Computed values

HSE06 run on triclinic Zn3(HPO4)(SeO3)2·H2O(011) slab [P-1], outermost layer ZnHSe, subsurface O, from the bulk band edges finished: electron affinity (EA) = 1.6 eV
r2SCAN+rVV10 run on α-CsCl(211) slab, outermost layer CsCl, subsurface CsCl, from the bulk band edges finished: electron affinity (EA) = 0.2 eV
HSE06 run on monoclinic ZrGe2O6(110) slab [C2/c], outermost layer O, subsurface O and Zr, from the bulk band edges finished: electron affinity (EA) = 2.3 eV
r2SCAN+U run on W2O2(PO4)(P2O7) [P-1], (001) surface, ending in O over O and WO2, from the bulk band edges finished: electron affinity (EA) = 6.7 eV
r2SCAN+U+rVV10 run on triclinic CoPO3F·3H2O(101) slab [P-1], outermost layer 2 H (out of OH2), subsurface O, FH, O (out of OH2) and OH, from the bulk band edges finished: electron affinity (EA) = 2.7 eV
r2SCAN+U run on Ba2MnSi2O7 [C2/c], (110) surface, ending in O over O and BaSi, from the bulk band edges finished: electron affinity (EA) = 1.5 eV
HSE06 run on monoclinic SrSe2F10(40-1) slab [C2/c], outermost layer half a plane of F, subsurface SeF, F, F, half a plane of F, Sr, 2 F, F, F, SeF, SeF, F, F, 2 F and Sr, from the bulk band edges finished: electron affinity (EA) = 2.6 eV
r2SCAN+U run on monoclinic Mn2MgO4(110) slab [Cm], outermost layer half a plane of Mn, subsurface Mn and 4 O, from the bulk band edges finished: electron affinity (EA) = 2.6 eV